Computed values

rhombohedral YCl3 (space group #167) by QSGW -> lowest direct quasiparticle bandgap at the QSGW level 8.93 eV
RhSiSe (space group P21/c) by QSGW -> lowest direct quasiparticle bandgap at the QSGW level 1.17 eV
orthorhombic SnPtS (space group #29) by QSGW -> lowest direct quasiparticle bandgap at the QSGW level 1.24 eV
brookite TiO2 (space group Pbca) by QSGW -> lowest direct quasiparticle bandgap at the QSGW level 4.78 eV [measured: band gap = 3.2 eV (brookite, direct)]
GeSi5 (space group I-4m2) by QSGW -> lowest direct quasiparticle bandgap at the QSGW level 1.48 eV
LN-type TiZnO3 by QSGW -> lowest direct quasiparticle bandgap at the QSGW level 5.87 eV [measured: TiZnO3 (R-3): band gap = 3.1 eV]
tetragonal AlSbO4 (space group #113) by QSGW -> lowest direct quasiparticle bandgap at the QSGW level 3.70 eV